{"compound": "Sc4PdAu2Ga", "space_group": "R-3m", "system": "Zn substituting for Ga, 1 in 4", "method": "r²SCAN+SOC", "average DOS within approximately ±0.4 eV of the Fermi level [states/eV per atom]": 0.633}